the reaction of gaseous TiCl4 with 7/6 Al(CH3)3(g) to give solid TiAl, 1/6 AlCl3(g) and 7/2 CH3Cl(g) was studied in r²SCAN+rVV10//rev-vdW-DF2 (remark: this method missed its lab check, putting depositions too far uphill), where its reaction energy from total electronic energies equals 4.37 eV, its reaction Gibbs energy at 200 °C with all gaseous species at partial pressures of 1 bar equals 3.84 eV, its reaction Gibbs energy at 300 °C with all gaseous species at partial pressures of 1 bar equals 3.72 eV and its reaction Gibbs energy at 400 °C with all gaseous species at partial pressures of 1 bar equals 3.60 eV.
Within rev-vdW-DF2, the reaction RuCp2(g) + 20 H2O(g) → Ru(s) + 10 CO2(g) + 25 H2(g) (remark: this method missed its lab check, putting depositions too far uphill) is found to have a reaction energy from total electronic energies of 7.86 eV, a reaction Gibbs energy at 200 °C with all gaseous species at partial pressures of 1 bar of -3.49 eV, a reaction Gibbs energy at 300 °C with all gaseous species at partial pressures of 1 bar of -4.95 eV and a reaction Gibbs energy at 400 °C with all gaseous species at partial pressures of 1 bar of -6.48 eV.
Within optB88-vdW//rev-vdW-DF2, the reaction IrF6(g) + 7 AlI3(g) → IrAl(s) + 6 AlFI2(g) + 9/2 I2(g) (remark: this method missed its lab check, putting depositions too far uphill) is found to have a reaction energy from total electronic energies of -6.88 eV, a reaction Gibbs energy at 200 °C with all gaseous species at partial pressures of 1 bar of -8.68 eV, a reaction Gibbs energy at 300 °C with all gaseous species at partial pressures of 1 bar of -9.04 eV and a reaction Gibbs energy at 400 °C with all gaseous species at partial pressures of 1 bar of -9.40 eV.
the reaction Rh(C2H4)2Cp(g) + 10 O2(g) → Rh(s) + 9 CO2(g) + 9/2 H2(g) + 2 H2O(g) was studied in optB88-vdW//rev-vdW-DF2 (remark: this method missed its lab check, putting depositions too far uphill), where its reaction energy from total electronic energies equals -41.21 eV, its reaction Gibbs energy at 200 °C with all gaseous species at partial pressures of 1 bar equals -44.01 eV, its reaction Gibbs energy at 300 °C with all gaseous species at partial pressures of 1 bar equals -44.49 eV and its reaction Gibbs energy at 400 °C with all gaseous species at partial pressures of 1 bar equals -44.99 eV.
the balanced reaction Mo(PF3)6(g) + 18 HCHO(g) ⟶ Mo(s) + 18 HF(g) + 6 PH3(g) + 18 CO(g) was studied in RPBE//rev-vdW-DF2 (remark: this method missed its lab check, putting depositions too far uphill), where its reaction energy from total electronic energies equals 14.22 eV, its reaction Gibbs energy at 200 °C with all gaseous species at partial pressures of 1 bar equals -3.94 eV, its reaction Gibbs energy at 300 °C with all gaseous species at partial pressures of 1 bar equals -7.32 eV and its reaction Gibbs energy at 400 °C with all gaseous species at partial pressures of 1 bar equals -10.69 eV.
Within rev-vdW-DF2, the reaction Ni(dmap)2(g) + 6 SiH2Cl2(g) → NiSi2(s) + 2 CH3N(CH3)CH2C(CH3)O(g) + 4 SiHCl3(g) + 5 H2(g) (dmap: 1-dimethylamino-2-propoxide) (remark: this method missed its lab check, putting depositions too far uphill) is found to have a reaction energy from total electronic energies of -0.54 eV, a reaction Gibbs energy at 200 °C with all gaseous species at partial pressures of 1 bar of -3.61 eV, a reaction Gibbs energy at 300 °C with all gaseous species at partial pressures of 1 bar of -4.14 eV and a reaction Gibbs energy at 400 °C with all gaseous species at partial pressures of 1 bar of -4.69 eV.
Within rev-vdW-DF2, the reaction CoCp(CO)2(g) + 2 SiH2I2(g) → CoSi2(s) + 5/2 C2H2(g) + 2 CO(g) + 4 HI(g) (remark: this method missed its lab check, putting depositions too far uphill) is found to have a reaction energy from total electronic energies of 7.89 eV, a reaction Gibbs energy at 200 °C with all gaseous species at partial pressures of 1 bar of 3.70 eV, a reaction Gibbs energy at 300 °C with all gaseous species at partial pressures of 1 bar of 2.93 eV and a reaction Gibbs energy at 400 °C with all gaseous species at partial pressures of 1 bar of 2.16 eV.
Within optB88-vdW//rev-vdW-DF2, the reaction 6 Al(CH3)3(g) + 1/2 [ScI3]2(g) → Al3Sc(s) + 3 AlI(g) + 18 CH3(g) (remark: this method missed its lab check, putting depositions too far uphill) is found to have a reaction energy from total electronic energies of 36.66 eV, a reaction Gibbs energy at 200 °C with all gaseous species at partial pressures of 1 bar of 25.79 eV, a reaction Gibbs energy at 300 °C with all gaseous species at partial pressures of 1 bar of 23.87 eV and a reaction Gibbs energy at 400 °C with all gaseous species at partial pressures of 1 bar of 21.97 eV.
Within r²SCAN+rVV10//rev-vdW-DF2, the reaction Ir(acac)(CO)2(g) + 10 H2O(g) → Ir(s) + 7 CO2(g) + 27/2 H2(g) (acac: acetylacetonate) (remark: this method missed its lab check, putting depositions too far uphill) is found to have a reaction energy from total electronic energies of 5.27 eV, a reaction Gibbs energy at 200 °C with all gaseous species at partial pressures of 1 bar of -2.02 eV, a reaction Gibbs energy at 300 °C with all gaseous species at partial pressures of 1 bar of -3.03 eV and a reaction Gibbs energy at 400 °C with all gaseous species at partial pressures of 1 bar of -4.07 eV.
the reaction TiCl4(g) + 4 SiH2I2(g) → TiSi2(s) + 2 SiCl2(g) + 8 HI(g) was studied in rev-vdW-DF2 (remark: this method missed its lab check, putting depositions too far uphill), where its reaction energy from total electronic energies equals 7.66 eV, its reaction Gibbs energy at 200 °C with all gaseous species at partial pressures of 1 bar equals 4.19 eV, its reaction Gibbs energy at 300 °C with all gaseous species at partial pressures of 1 bar equals 3.56 eV and its reaction Gibbs energy at 400 °C with all gaseous species at partial pressures of 1 bar equals 2.92 eV.
the net reaction MoCl4(g) + 3SiH3N(CH3)2(g) = MoSi2(s) + SiCl4(g) + 3CH3NCH2(g) + 6H2(g) was studied in rev-vdW-DF2 (remark: this method missed its lab check, putting depositions too far uphill), where its reaction energy from total electronic energies equals -0.04 eV, its reaction Gibbs energy at 200 °C with all gaseous species at partial pressures of 1 bar equals -3.88 eV, its reaction Gibbs energy at 300 °C with all gaseous species at partial pressures of 1 bar equals -4.53 eV and its reaction Gibbs energy at 400 °C with all gaseous species at partial pressures of 1 bar equals -5.20 eV.
the reaction 74/7 Ni2Si(s) + Ni(tmeda)Cl2(g) → 5/7 Ni31Si12(s) + 1/2 Si3N4(s) + 2 C(s) + 1/2 SiCl4(g) + 4 CH4(g) (tmeda: tetramethylethylenediamine) was studied in RPBE//rev-vdW-DF2 (remark: this method missed its lab check, putting depositions too far uphill), where its reaction energy from total electronic energies equals -4.91 eV, its reaction Gibbs energy at 200 °C with all gaseous species at partial pressures of 1 bar equals -7.65 eV, its reaction Gibbs energy at 300 °C with all gaseous species at partial pressures of 1 bar equals -8.13 eV and its reaction Gibbs energy at 400 °C with all gaseous species at partial pressures of 1 bar equals -8.60 eV.
the reaction Ta((CH3)3CN)(N(CH3)2)3(g) + 2/3 Si3H8(g) → TaSi2(s) + CH3C(CH2)CH3(g) + 2 CH3NCH2(g) + 2 HCN(g) + 37/6 H2(g) was studied in rev-vdW-DF2 (remark: this method missed its lab check, putting depositions too far uphill), where its reaction energy from total electronic energies equals 6.27 eV, its reaction Gibbs energy at 200 °C with all gaseous species at partial pressures of 1 bar equals -0.96 eV, its reaction Gibbs energy at 300 °C with all gaseous species at partial pressures of 1 bar equals -2.22 eV and its reaction Gibbs energy at 400 °C with all gaseous species at partial pressures of 1 bar equals -3.48 eV.
Within optB88-vdW//rev-vdW-DF2, the reaction Ru(CO)5(g) + 3 [AlH(CH3)2]2(g) → RuAl6(s) + 5 CO(g) + 6 CH3(g) + 6 CH4(g) (remark: this method missed its lab check, putting depositions too far uphill) is found to have a reaction energy from total electronic energies of 10.51 eV, a reaction Gibbs energy at 200 °C with all gaseous species at partial pressures of 1 bar of 2.22 eV, a reaction Gibbs energy at 300 °C with all gaseous species at partial pressures of 1 bar of 0.59 eV and a reaction Gibbs energy at 400 °C with all gaseous species at partial pressures of 1 bar of -1.00 eV.
Within RPBE//rev-vdW-DF2, the reaction Ru(PhEt)(chd)(g) → Ru(s) + 19/2 C(s) + 9/2 CH4(g) (PhEt: ethylbenzene, chd: 1,3-cyclohexadiene) (remark: this method missed its lab check, putting depositions too far uphill) is found to have a reaction energy from total electronic energies of -4.70 eV, a reaction Gibbs energy at 200 °C with all gaseous species at partial pressures of 1 bar of -7.06 eV, a reaction Gibbs energy at 300 °C with all gaseous species at partial pressures of 1 bar of -7.49 eV and a reaction Gibbs energy at 400 °C with all gaseous species at partial pressures of 1 bar of -7.91 eV.
Within RPBE//rev-vdW-DF2, the reaction 20 NiSi2(s) + Ni(iPr-dad)2(g) → Si3N4(s) + 21 NiSi(s) + 16 SiC(s) + 16 H2(g) (iPr-dad: 1,4-diisopropyl-1,4-diazabutadiene) (remark: this method missed its lab check, putting depositions too far uphill) is found to have a reaction energy from total electronic energies of -8.10 eV, a reaction Gibbs energy at 200 °C with all gaseous species at partial pressures of 1 bar of -18.71 eV, a reaction Gibbs energy at 300 °C with all gaseous species at partial pressures of 1 bar of -20.17 eV and a reaction Gibbs energy at 400 °C with all gaseous species at partial pressures of 1 bar of -21.67 eV.